With ωB97M-V//ωB97X-D3(BJ), we obtain for the addition reaction MoO2Cl2 + HCOOH → MoO(HCOO)(OH)Cl2 in the gas phase an Eckart tunneling correction factor for the highest transition state at 100 °C of 1, an Eckart tunneling correction factor for the highest transition state at 200 °C of 1, an Eckart tunneling correction factor for the highest transition state at 300 °C of 1 and an Eckart tunneling correction factor for the highest transition state at 400 °C of 1.
With ωB97M-V//ωB97X-D3(BJ), we obtain for the gas-phase reaction Ti(CH3)Cl3 + HCOOH → Ti(HCOO)Cl3 + CH4 an Eckart tunneling correction factor for the highest transition state at 100 °C of 3, an Eckart tunneling correction factor for the highest transition state at 200 °C of 1.9, an Eckart tunneling correction factor for the highest transition state at 300 °C of 1.6 and an Eckart tunneling correction factor for the highest transition state at 400 °C of 1.4.
Calculations on the gas-phase ligand exchange Ru(acac)2(CO)2 + AlH3 → RuH(acac)(CO)2 + AlH2(acac) (acac: acetylacetonate) with ωB97M-V//ωB97X-D3(BJ) (ωB97X-V for some structures) yield an Eckart tunneling correction factor for the highest transition state at 100 °C of 1, an Eckart tunneling correction factor for the highest transition state at 200 °C of 1, an Eckart tunneling correction factor for the highest transition state at 300 °C of 1 and an Eckart tunneling correction factor for the highest transition state at 400 °C of 1.
Calculations on RhCl(CO) + HF → RhHClF(CO) (gas phase, oxidative addition) with ωB97M-V//ωB97X-D3(BJ) yield an Eckart tunneling correction factor for the highest transition state on the singlet pathway at 100 °C of 2.2, an Eckart tunneling correction factor for the highest transition state on the singlet pathway at 200 °C of 1.6, an Eckart tunneling correction factor for the highest transition state on the singlet pathway at 300 °C of 1.4 and an Eckart tunneling correction factor for the highest transition state on the singlet pathway at 400 °C of 1.3.
Calculations on the Rh(PF3)4 + HCl abstraction channel of the gas-phase Cl + RhH(PF3)4 reaction with ωB97M-V//ωB97X-D3(BJ) yield an Eckart tunneling correction factor for the highest transition state at 100 °C of 1, an Eckart tunneling correction factor for the highest transition state at 200 °C of 1, an Eckart tunneling correction factor for the highest transition state at 300 °C of 1 and an Eckart tunneling correction factor for the highest transition state at 400 °C of 1.
With ωB97M-V//ωB97X-D3(BJ), we obtain for the vapor-phase conversion of Mo(CH3)2F4 and Al(CH3)3 into Mo(CH3)3F3 and Al(CH3)2F by exchange of ligands an Eckart tunneling correction factor for the highest transition state at 100 °C of 1, an Eckart tunneling correction factor for the highest transition state at 200 °C of 1, an Eckart tunneling correction factor for the highest transition state at 300 °C of 1 and an Eckart tunneling correction factor for the highest transition state at 400 °C of 1.
Calculations on the gas-phase ligand exchange B(CH3)3 + Si(CH3)3(N(CH3)2) → B(CH3)2(N(CH3)2) + Si(CH3)4 with ωB97M-V//ωB97X-D3(BJ) yield an Eckart tunneling correction factor for the highest transition state at 100 °C of 1.1, an Eckart tunneling correction factor for the highest transition state at 200 °C of 1, an Eckart tunneling correction factor for the highest transition state at 300 °C of 1 and an Eckart tunneling correction factor for the highest transition state at 400 °C of 1.
With ωB97M-V//ωB97X-D3(BJ), we obtain for the gas-phase reaction Zr(OH)3Cl + H2O → Zr(OH)4 + HCl an Eckart tunneling correction factor for the highest transition state at 100 °C of 1, an Eckart tunneling correction factor for the highest transition state at 200 °C of 1, an Eckart tunneling correction factor for the highest transition state at 300 °C of 1 and an Eckart tunneling correction factor for the highest transition state at 400 °C of 1.